First-principles data

Sn in place of one Rh atom 2.2 Å below the Rh(111) surface; rev-vdW-DF2; Sn height above the topmost atoms of the clean surface -2.10 Å; off-centre displacement of the tin atom 0.06 Å; shortest Sn–Rh distance 2.71 Å; partial charge on Sn from Bader analysis 0.93 e; maximum host-atom displacement 0.10 Å
reaction Ir(MeCp)(cod)* → Ir(cyclo[C(CH2)CHCHCHCH])(cod)* + H* on Ir(111) precovered with 1.2 (MeCp) per nm², 1.61 nm² cell, cod: 1,5-cyclooctadiene; r2SCAN+rVV10//rev-vdW-DF2 (remark: the same calculation in rev-vdW-DF2 missed its lab check on clean surfaces' barriers; any barrier to entering the layer is left out); ETS − E(gas-phase reactant) -0.64 eV